[harmonic transition-state theory on optB88-vdW//rev-vdW-DF2] dissociation of adsorbed cyclo[CCHCHCHCH] into cyclo[CCCHCHCH]* and H* on Rh(100) (remark: the same calculation in rev-vdW-DF2 missed its lab check on barriers): base-10 logarithm of the forward reaction rate constant in s⁻¹ at 200 °C = 7.3, base-10 logarithm of the forward reaction rate constant in s⁻¹ at 300 °C = 8.3, base-10 logarithm of the forward reaction rate constant in s⁻¹ at 400 °C = 9.1, log10(k_rev/s⁻¹) at 300 °C, per site at unit coverages = 8.5
[DFT (r2SCAN)] gallium antimonide (F-43m), oxygen interstitial at the Ga-core 30-degree Shockley partial, Burgers vector 1/6⟨112⟩, line along ⟨110⟩, glide plane (111), core structure: glide set, with its core atoms paired along the line, one defect per 17.3 Å of line (remark: this method missed its lab check in Si): defect–dislocation interaction energy, attraction counted as positive, Fermi energy 0.09 eV above the valence band edge = 1.06 eV, defect–dislocation interaction energy, attraction counted as positive, Fermi energy 0.36 eV above the valence band edge = 1.06 eV
[G0W0@ωB97X-D3(BJ)//ωB97X-D3(BJ)] gaseous IrCp(CO)(NH3), name: ammine(carbonyl)(cyclopentadienyl)iridium (remark: not checked against measurements): electron binding energy of occupied level 7, numbered downward from the highest with degenerate levels taken together = 12.9 eV, electron binding energy of occupied level 8, numbered downward from the highest with degenerate levels taken together = 13.4 eV, electron binding energy of occupied level 9, numbered downward from the highest with degenerate levels taken together = 13.8 eV, electron binding energy of occupied level 10, numbered downward from the highest with degenerate levels taken together = 13.9 eV, electron binding energy of occupied level 11, numbered downward from the highest with degenerate levels taken together = 14.0 eV, electron binding energy of occupied level 12, numbered downward from the highest with degenerate levels taken together = 14.4 eV
[r2SCAN+rVV10] B-site zinc with a neighboring hydrogen adatom in a substrate-free single layer of h-BN (remark: depends on the cell's size; a lower bound, as the guest's own compounds aren't counted; not checked against measurements): E^f[X⁰] in the B-rich limit, with μ(Zn) from hcp Zn and μ(H) from H2(g) = 5.08 eV, E^f[X⁰] in the N-rich limit, with μ(Zn) from hcp Zn and μ(H) from H2(g) = 2.39 eV
[HSE06 on r2SCAN geometries] cubic BN (F-43m) doped with Ge on 1.56% of the B sites (1.3×10²¹ cm⁻³), periodic array of neutral dopants, at the undoped r2SCAN lattice, no spin-orbit coupling (remark: this method missed its lab check): calculated electron-induced band gap change in the pristine host (jellium model, equal carrier density) = -0.063 eV, m*_e,opt of the undoped host at matched carrier density with jellium compensation = 0.400 mₑ, bare plasma frequency ω_p of the dopant-free host with equally many electrons in jellium = 2.14 eV
[DFT (r2SCAN)] amorphous In-Ga-Zn oxide (In:Ga:Zn = 4:1:1), In atom (with a share of the trapped electrons; neighbours O at 2.09, 2.10, 2.21 and 2.29 Å; nearest metal In at 2.97 Å; 1.62 Å from the defect) at an O vacancy (charge 0; the missing O was bonded to 4 In; nearest metals In at 1.6 Å, In at 1.9 Å, In at 2.0 Å, In at 2.7 Å and In at 3.6 Å) (remark: such values missed their lab check, which had only other elements; a learned potential made the glass): ¹¹⁵In C_Q = -186 MHz, asymmetry η_Q of the quadrupole coupling tensor = 0.73
[r2SCAN-D4//ωB97X-D3(BJ)] gas-phase ligand exchange PtH2(CH3)Cp + AlH3 → PtH3Cp + AlH2(CH3) (remark: not checked against measurements): enthalpy of reaction at 298 K = -72.5 kJ/mol
[r2SCAN+rVV10//rev-vdW-DF2] H2O adsorbed on Ru(0001) precovered with 1.9 chd per nm², 1.59 nm² cell, chd: 1,3-cyclohexadiene (remark: the same calculation in rev-vdW-DF2 missed its lab check on clean surfaces; the clean surface's cell may differ in width): change in adsorption energy relative to the clean surface (positive = weaker binding) = 0.10 eV
[HSE06 on r2SCAN geometries] amorphous In-Ga-Zn-O (In:Ga:Zn = 5:1:6), O atom (bonded to 3 In and 1 Zn; 3.17 Å from the defect) at an O vacancy with one H 2.0 Å away (charge -1; as H on metal; the missing O was bonded to 1 In, 1 Ga and 1 Zn; the metals nearest to the vacant site are Zn at 1.6 Å, Ga at 1.7 Å, In at 2.3 Å, Zn at 3.4 Å and In at 3.4 Å) (remark: such values missed their lab check; a learned potential made the glass; it may ionize in a larger cell; metals trap two of the electrons, and in HSE06 such forms are almost never as stable as charge +1): ¹⁷O quadrupolar coupling constant C_Q = 2.16 MHz
[RPBE on rescaled rev-vdW-DF2 geometries] subsurface O interstitial at the Si-terminated Mo3Si(110) surface, the most weakly bound atom of an adsorbed layer of 10.3 O atoms/nm² (7 per cell), with the others left on the surface, most stable site up to 2.15 Å deep (remark: the same calculation in rev-vdW-DF2 missed its lab check on pure metals; metastable, as a structure with another adatom moved lies over 1 eV lower): E − E(O on surface) = 2.10 eV
[HISS] m-zirconia, Zr self-interstitial, net spin 0 μB at charge +4 and 1 μB at charge +3 (remark: an unsure charge correction; the host also self-traps holes; such barriers missed their lab check, and real ones can be far lower): classical barrier for hole capture at charge state +3 (configuration-coordinate diagram) = 2.19 eV, Marcus hole-capture barrier, q = +3 = 1.86 eV
[r2SCAN on HSE06 geometries] ferroelectric orthorhombic hafnium oxide, defect pair of N replacing O and Zr replacing Hf, charge 0, spin 1/2, on the O site with 3 Hf at a mean 2.10 Å, about C1 symmetry, nucleus: O with 4 Hf at 2.12 to 2.26 Å, 2.8 Å from the atom with the most spin (remark: the electron may be partly the host's own): ¹⁷O nuclear quadrupole coupling e²Qq/h = -1.15 MHz, net spin within the atom's Voronoi cell = 0.027 electrons
[HISS] O vacancy near the interface of amorphous Al2O3 on cubic bixbyite In2O3(001), 1.1 Å into the amorphous Al2O3 from interface 2, at a site bonded to 3 Al + 1 In, Fermi level at the VBM of bixbyite In2O3, against O2 molecules (remark: one site in one model; not checked against measurements): E_f (q = 0) = 5.82 eV
[r2SCAN+rVV10] a single Ni adatom at an A step (with a square microfacet) of Al(111) (remark: the adatom is metastable, as it's lower once it enters or rearranges the surface): first-neighbour Al distance at the step foot = 2.26 Å, absolute Hirshfeld spin moment at the foot of the step = 0.00 Bohr magnetons
[DFT (r2SCAN)] bixbyite yttrium oxide, defect pair of F replacing O and Si replacing Y, in its lowest form at each charge (remark: its two charges lie on unlike sites or axes; not checked against measurements): E(+2/0) - E_VBM = 3.55 eV, pressure coefficient of the (+2/0) charge transition level with respect to the valence band edge = 28 meV/GPa, pressure coefficient of the depth of the (+2/0) charge transition level below the conduction band edge = -1 meV/GPa
[LAK on r2SCAN geometries] amorphous In-Ga-Zn-O (In:Ga:Zn = 3:1:1), O atom (bonded to 4 In; 3.23 Å from the defect) at an O vacancy with one H 2.9 Å away (charge -1; as H on metal; the missing O was bonded to 2 In, 1 Ga and 1 Zn; the metals nearest to the vacant site are In at 1.4 Å, Ga at 1.7 Å, In at 2.5 Å, Zn at 2.5 Å and In at 3.6 Å) (remark: such values missed their lab check; a learned potential made the glass; metals trap two of the electrons, and in HSE06 such forms are almost never as stable as charge +1): ¹⁷O quadrupolar coupling constant C_Q = 4.54 MHz
[DFT (r2SCAN)] inverse spinel zinc orthostannate (P4122), interstitial Ag: d_min(Ag–O), q = +2 = 2.06 Å, d_min(Ag–O), q = +1 = 2.10 Å
[PBEsol on HSE06 geometries] diamond-cubic Ge (Fd-3m), Mn on Ge's site, at the measured lattice, charge -2, spin 5/2, about Td symmetry, nucleus: Mn with 4 Ge at 2.45 to 2.46 Å, part of the defect and with the most spin (remark: not checked against measurements): ⁵⁵Mn NQCC (eQV_zz/h) = 0.00 MHz
[r2SCAN with semicore states] amorphous oxide of Ga and Zn in the atomic ratio 2:1, Zn atom (bonded to 4 O at 1.83 to 2.49 Å), defect-free, quenched sample 7 (remark: such values missed their lab check; a learned potential made the glass): C_Q (e²qQ/h) of ⁶⁷Zn = 49.8 MHz
[r2SCAN+rVV10] amorphous Zr2Al2O7 network, reaction Zr-O + H2 → Zr-H + H-O of one molecule with one Zr-O bond, at one 2.16 Å bond picked as typical, with the attacked Zr bonded to 6 O, and the leaving O to 1 Al and 2 Zr at angles of 117° and 125° to the bond (remark: a learned potential made the glass; the attacked bond doesn't fully break): calculated supercell bandgap at the Γ point in the transition state = 3.91 eV, calculated Γ–Γ gap of the periodic cell in the product configuration = 4.09 eV
[r2SCAN+rVV10] one-layer AgLaP2S6 sheet adopting the CuInP2S6 structure, uniform polarization reversal at fixed lattice, starting with the dipole pointing down, s is the path length over all atoms (remark: not checked against measurements): voltage of the top-side vacuum with respect to the bottom-side vacuum at a path length s of 0.27 Å = -0.23 V, voltage of the top-side vacuum with respect to the bottom-side vacuum at a path length s of 0.54 Å = -0.17 V, voltage of the top-side vacuum with respect to the bottom-side vacuum at a path length s of 0.8 Å = -0.11 V, voltage of the top-side vacuum with respect to the bottom-side vacuum at a path length s of 1.05 Å = -0.05 V, voltage of the top-side vacuum with respect to the bottom-side vacuum at a path length s of 1.34 Å = 0.00 V
[DD-PBE0 on HSE06 geometries] diamond cubic Si (Fd-3m), interstitial Cl, charge 0, spin 1/2, about C2 symmetry, nucleus: Si with 4 Si at 2.33 to 2.36 Å, 5.51 Å from the atom with the most spin, mean of 4 alike (remark: the cell is far too small for this state; sensitive to the k-mesh): net spin within the atom's Voronoi cell = 0.006 electrons
[HISS] amorphous In-Ta oxide (In:Ta = 5:1) (remark: a learned potential made the glass; not checked against measurements; larger cells give narrower gaps): calculated band gap including tail states = 3.53 eV
[HSE06 on r2SCAN geometries] amorphous oxide of Ga and Zn in the atomic ratio 1:5, Zn atom (bonded to 4 O; 3.83 Å from the defect) at interstitial H (charge +1; as a hydroxyl; nearest metals Zn at 2.5 Å, Zn at 2.5 Å, Ga at 2.7 Å, Zn at 2.9 Å and Zn at 3.3 Å) (remark: such values missed their lab check; a learned potential made the glass; the sign means little, as η is near 1): C_Q (e²qQ/h) of ⁶⁷Zn = -18.5 MHz
[DFT (r2SCAN)] iridium monosilicide (Pnma), vacancy-mediated migration of Rh, starting from Rh on Si's site and a vacancy of Si, whose lowest pair has Rh moved to Ir's site, axes b < a < c (remark: not checked against measurements; an upper bound; activation energies built on it missed their lab check): activation energy for migration in the [010] direction = 0.79 eV, upper bound on the 3D migration barrier = 1.96 eV, highest saddle-point energy for solute jumps, relative to the most stable solute–vacancy pair = 0.26 eV
[DFT (r2SCAN)] diffusion of the pair of substitutional Zn and a vacancy on Al sites in bulk Al3Sc (remark: this method missed its lab check): E_mig = 1.08 eV
[r2SCAN with semicore states] amorphous oxide of Ga and Zn in the atomic ratio 5:1, O atom (bonded to 3 Ga at 1.82 to 2.11 Å), defect-free, quenched sample 5 (remark: such values missed their lab check; a learned potential made the glass): ¹⁷O quadrupolar coupling constant C_Q = 3.47 MHz
[DFT (r2SCAN)] 4H-silicon carbide (P63mc), defect pair of B replacing C and Sc replacing Si, 4H polytype, charge 0, on the C site with 4 Si at 1.88 to 1.90 Å and the Si site with 4 C at 1.88 to 1.89 Å, atom: Si with 3 C at 1.86 to 1.91 Å and 1 B at 1.91 Å, 1.9 Å from the defect: Si Bader charge q (ground state) = 2.60 e, defect-induced change in the Bader charge on silicon = -0.14 e
[HISS] beta-silicon nitride, defect pair of Mg replacing Si and a Si-on-N antisite defect, on the N site with 3 Si neighbours at a mean 1.74 Å, net spin 0 μB at charge -1 and 1 μB at charge -2, in a metastable form at charge -1 (remark: this method missed its lab check): E(−1/−2) - E_VBM = 4.32 eV, E_CBM - E(−1/−2) = 2.30 eV
[PBEsol ΔSCF on HSE06 geometries] non-crystalline Al2O3 layer over a non-crystalline InGaZn4O7 underlayer, In atom (bonded to 4 O at 2.02 to 2.14 Å and 1 F at 2.10 Å; bonded to the added F; 2.7 Å into the amorphous InGaZn4O7 from the interface) at an O vacancy with added F (charge +1; 1.0 Å into the amorphous InGaZn4O7 from the interface) in a stack (remark: atoms' shifts narrowly missed their lab check; one small model of the interface; includes a wider rearrangement of the stack): In 3d XPS peak shift toward higher binding energy from the average position inside the amorphous InGaZn4O7 before the defect is introduced = 0.50 eV, initial-state (IS) core-level shift ΔE_IS of In 3d, with the mean binding energy inside the defect-free amorphous InGaZn4O7 taken as zero = 0.43 eV, total minus initial-state In 3d BE shift, both measured from the mean line inside the amorphous InGaZn4O7 with the defect absent = 0.07 eV
[DFT (r2SCAN)] amorphous In-Ga-Zn-O (In:Ga:Zn = 1:2:1), In atom (bonded to 6 O; to 5 O without the defect; 3.02 Å from the defect) at interstitial H (charge -1; as a hydroxyl; nearest metals Ga at 2.5 Å, In at 2.7 Å, In at 3.0 Å, Ga at 3.1 Å and Zn at 3.1 Å) (remark: such values missed their lab check, which had only other elements; a learned potential made the glass; it may ionize in a larger cell; metals trap two of the electrons, and in HSE06 such forms are almost never as stable as charge +1): ¹¹⁵In C_Q = -302 MHz, asymmetry η_Q of the quadrupole coupling tensor = 0.88
[LAK ΔSCF on r2SCAN geometries] amorphous In-Ga-Zn-O (In:Ga:Zn = 10:1:1), O atom (of a hydroxyl; neighbours In at 2.14 Å (which has 5 O), In at 2.20 Å (6 O); H at 0.977 Å; 0.98 Å from the defect) at interstitial H (charge +1; as a hydroxyl; nearest metals In at 2.6 Å, Ga at 2.7 Å, In at 2.7 Å, In at 3.3 Å and In at 3.4 Å) (remark: a learned potential made the glass; includes a lasting rearrangement of the glass; without the cell's charged background, about 0.2 eV higher per unit of positive charge): core-electron binding energy shift ΔCEBE of O 1s from the O mean in the defect-free film = 1.68 eV